compound & space group & system & method & remark & result & experiment \\
\hline
Heusler HfPd2Sn & Fm-3m, No. 225 & - & HSE06 hybrid DFT & - & volume 17.6 Å³/atom & - \\
LiLaSn2 (001) surface & Cmcm, No. 63 & 11.3-Å-thick slab & r2SCAN meta-GGA & - & work function φ 3.76 eV & - \\
LaAg4In8 & C2/m & - & WC & - & DOS near EF (about ±0.4 eV) 0.363 states/eV per atom & - \\
MgYNi2Ga2 (10-10) surface & P-3m1, No. 164 & 14.4-Å-thick slab & r2SCAN meta-GGA & - & DOS near EF (about ±0.2 eV) 0.647 states/eV per atom & - \\
K2OsBr6 (001) surface & C2/m, No. 12 & 11.9-Å-thick slab & HSE06 hybrid DFT & - & magnetic moment 0.22 μB per atom & - \\
FeIr2Rh & Pmm2, No. 25 & - & GGA-PBEsol & not the ground state & wavenumber of the lowest-lying optical phonon at the Brillouin zone centre (negative if imaginary) 126.0 cm⁻¹ & - \\
In2Ga6Se7S & Cm, No. 8 & - & r²SCAN+D4 & - & volume 25.7 Å³/atom & - \\
CsCl-type OsSi & - & Ru-on-Os substitution (Ru_Os), on 1 of 16 sublattice sites & GGA-PBEsol & - & substitutional energy -0.58 eV & - \\
Hf2O & Pnnm, No. 58 & Se-on-O substitution (Se_O), on 1 of 8 sublattice sites & DFT-LDA & - & DOS near EF (about ±0.4 eV) 0.384 states/eV per atom & - \\
In2AlAsSb2 & I-4m2, No. 119 & neutral native Al interstitial (Al_i), supercell of 30 atoms & HSE06 hybrid DFT & - & computed maximum gap around the Fermi energy 0.488 eV; computed energy gap between occupied and unoccupied states 0.000 eV & - \\
KFeF3 & Pm-3m, No. 221 & - & WC & - & DOS near EF (about ±0.4 eV) 0.645 states/eV per atom; spin polarization near the Fermi level -99.98 %; largest single-site spin moment (m_max) 3.461 μ_B & ordered moment = 4.4 μB (perovskite, for Fe, neutron diffraction) \\
La3Pd2Au3 & Cmcm, No. 63 & - & r²SCAN+SOC & - & DOS near EF (about ±0.4 eV) 0.522 states/eV per atom & - \\